Simulation summary

HSE06 gives gold aluminum selenide (AuAlSe2) in #166 a calculated band gap of 2.0 eV.

HSE12s gives potassium thallium oxide (KTlO) in #12 (+1.6% uniaxial strain along [100], other dimensions held) a calculated band gap of 1.8 eV.

HSE06 predicts that Al6AsSb5 in #25 has a calculated band gap of 1.5 eV.

CAM-B3LYP predicts that sodium aluminum gallium fluoride (Na4AlGaF10) in #12 has a calculated band gap of 11.3 eV.

r²SCAN predicts that Au3Te6BrCl2 in #1 has a calculated band gap of 0.0 eV.

r²SCAN gives MnAu3Mg intermetallic in #11 (on the lattice of MnAu3Al) a calculated band gap of 0.0 eV.

BLYP gives calcium rhodium sulfide (CaRh2S6) in #162 a calculated band gap of 0.0 eV.

HSE06+D3 predicts that C10H14MgN4O8 in #2 has a calculated band gap of 4.8 eV.

Measurements on unstrained UCoGa5 (P4/mmm) find a band gap of 0 eV (a metal, no gap). r2SCAN+rVV10+SOC predicts that UCoGa5 intermetallic in #123 (+1.5% biaxial strain in the (001) plane, other dimensions held) has a calculated band gap of 0.0 eV.

MS-PBEl predicts that calcium silver arsenide (CaAgAs) in #187 has a calculated band gap of 0.0 eV.

Experimentally, unstrained Mn4Si7 (P-4c2) has a band gap of 0.6 eV (from intrinsic conduction above 500 C, compositions MnSi1.73 to MnSi1.75). HISS predicts that manganese silicide (Mn4Si7) in #116 (-1.6% uniaxial strain along [001]) has a calculated band gap of 1.6 eV.

optB88-vdW+U gives C14H24CoN2O15As4 in C2/c a calculated band gap of 2.8 eV.

HSE12s predicts that GaNi2Al in Fm-3m has a calculated band gap of 0.0 eV.

r²SCAN predicts that Zr4Ti4Ag3Hg intermetallic in #107 has a calculated band gap of 0.0 eV.

HISS predicts that copper iron selenide (CuFe2Se4) in #12 (remark: doubtful: it relaxed to a cell whose proportions differ from the given one's by over 8%) has a calculated band gap of 0.0 eV.

r2SCAN-L gives PdIn2Br4Cl2 in #139 (-1.5% uniaxial strain along [001], other dimensions held) a calculated band gap of 0.0 eV.

PBEsol0 predicts that beryllium magnesium telluride (Be4MgTe5) in #119 has a calculated band gap of 3.3 eV.

r²SCAN gives MgCd3SeTe3 in #8 a calculated band gap of 1.3 eV.

r2SCAN+D3(BJ) predicts that hafnium tin sulfide (HfSnS4) in #12 (-1.5% biaxial strain in the (100) plane) has a calculated band gap of 0.5 eV.

HSE06 predicts that cesium thallium scandium chloride (Cs2TlScCl6) in #123 has a calculated band gap of 0.0 eV.

r²SCAN predicts that silver zinc fluoride (Ag3Zn2F7) in #139 (at 8 GPa) has a calculated band gap of 1.6 eV.

HSE06 predicts that silver zinc arsenide (AgZnAs) in #186 has a calculated band gap of 0.0 eV.

HSE06@PBE gives cesium rubidium hydride (CsRbH2) in #123 (+1.2% biaxial strain in the (110) plane) a calculated band gap of 3.5 eV.

MS1 predicts that silver manganese iodide (Ag2MnI6) in #225 has a calculated band gap of 0.0 eV.

HISS gives FeCo4Ni intermetallic in #191 a calculated band gap of 0.0 eV.

PBEsol gives RbFeO6I in #149 (at 5 GPa) a calculated band gap of 0.2 eV.

GW (G₀W₀@HSE06) predicts that AgI3 in R-3m has a calculated band gap of 1.6 eV.

HISS+SOC predicts that CAtN in #160 has a calculated band gap of 4.6 eV.

PBEsol+DMFT gives Mn3Co4Pb in P4/mmm a calculated band gap of 0.0 eV.

HSE06 gives ruthenium platinum nickel silicide (RuPt4NiSi4) in #38 (on the lattice of RuPt4NiGe4) a calculated band gap of 0.0 eV.

LDA predicts that Pd6NiBi intermetallic in #123 (+2% uniaxial strain along [001]) has a calculated band gap of 0.0 eV.

PBEsol predicts that Cd2Ge2Sb3P in #5 (on the lattice of Zn2Ge2Sb3P) has a calculated band gap of 0.3 eV.